DFT results

| Compound | Space group | System | Theory | Remark | Result |
|---|---|---|---|---|---|
| monoclinic HfO₂ | - | H–F complex (Hᵢ–F_O), charge +1, spin 1/2, on the O site with 3 Hf at a mean 2.08 Å, about C1 symmetry, nucleus: O with 4 Hf at 2.12 to 2.29 Å, 2.13 Å from the atom with the most spin | DD-PBE0 on HSE06 geometries | this charge is never the stable one | ¹⁷O Fermi contact term -2.95 MHz; b(¹⁷O) in A∥ = a + 2b -7.04 MHz; site spin magnetisation (Voronoi-cell integration) 0.087 electrons |
| alpha-quartz SiO₂ | P3₂21, #154 | interstitial C (Cᵢ), charge -1, spin 1/2, about C1 symmetry, nucleus: O with 2 Si at 1.60 to 1.63 Å, 2.83 Å from the atom with the most spin | r2SCAN on HSE06 geometries | in a test radical the isotropic part was over 25% off the all-electron value | ¹⁷O Fermi contact term -12.0 MHz; b(¹⁷O) in A∥ = a + 2b -2.22 MHz |